| Crystal | Functional | Remark | Formation energy referenced to gas-phase H2O, CH4 and H2 [eV] |
|---|---|---|---|
| OCCHCO_ads on ruthenium (10-11) | r2SCAN+rVV10//rev-vdW-DF2 | the same calculation in rev-vdW-DF2 missed its lab check | 2.92 |